Simulation summary

Calculations on a Ti adatom on Cu(100) with r2SCAN+rVV10 yield a dTS(ad–Cu), shortest, lowest-barrier hop of 2.38 Å, an adatom height at the transition state of the easiest hop, relative to the clean surface's outermost atom of 1.85 Å, a q_Bader(TS), lowest-barrier hop of 0.91 e and an unsigned Hirshfeld spin moment of the adatom in the transition state for the easiest hop of 1.96 μB.